monoclinic MnAu₆Cd₂ [C2/m] was studied in LDA (remark: not the ground state; doubtful: it includes the strain energy of another functional's geometry), where its formation energy per atom equals -0.07 eV atom⁻¹. tetragonal CrRh [P4/mmm] was studied in MACE-MPA-0 (machine-learned potential), where its bulk modulus B0 equals 185 GPa. Within HSE06, a neutral missing Mg atom (VMg) in cubic MgYNi₄ [F4̄3m] (24-atom supercell) is found to have a DOS within ~0.4 eV of EF of 0.549 states/eV per atom. Within r2SCAN, a neutral Pd vacancy in Y2PdGa [Fm-3m] (32-atom cell) is found to have a DOS within ~0.4 eV of EF of 0.579 states/eV per atom. orthorhombic Ti₄MoRh₁₁ [Ama2] (dopants on mutually distant sites) was studied in PBEsol, where its DOS within ~0.4 eV of EF equals 0.851 states/eV per atom and its pair interaction energy E_int (negative values indicate attraction) equals 0.171 eV. Within r2SCAN, an O substitutional on N (ON) (site 1 of 2) in orthorhombic Mg₃WN₃ [Cmcm] (8.33% O doping) is found to have a lattice constant a of 8.389 Å, a lattice constant b of 8.655 Å, a cell parameter along the c axis of 4.398 Å, a doped-site bond distance d_avg, averaged over the 6 nearest neighbours of 2.172 Å and a volume change per atom of -0.606 %. Neutral antisite Ni on the Ge sublattice (NiGe) (next to 6 Ni and 3 Ta) in hexagonal TaNiGe [P6̄2m] (27-atom supercell) was studied in vdW-DF3-opt2, where its DOS within ~0.4 eV of EF equals 0.635 states/eV per atom. A neutral missing Sr atom (VSr) in tetragonal Sr₂Ir₄SnSb₃ [P4̄m2] (30-atom supercell) was studied in PBEsol, where its DOS within ~0.4 eV of EF equals 0.559 states/eV per atom. Within r2SCAN+SOC, a neutral missing Tl atom (VTl) in a sheet of RuTlOCl₄ (28-atom supercell) is found to have a vacuum work function of 6.94 eV. V9Mo2 [C2/m] was studied in HSE06 (remark: doubtful: it includes the strain energy of another functional's geometry), where its formation energy per atom equals -0.06 eV atom⁻¹. Neutral antisite Te on the W sublattice (TeW) in monoclinic NbWS₃Te [Pm] (vs. pure elements, 36 atoms/cell) was studied in r2SCAN+SOC (remark: doubtful: it includes the strain energy of another functional's geometry), where its formation enthalpy equals 4.07 eV. Within PBEsol, a neutral missing Pd atom (VPd) (11-fold site) in tetragonal Pd₅SnSe [P4/mmm] (28-atom supercell) is found to have a DOS within ~0.4 eV of EF of 0.542 states/eV per atom.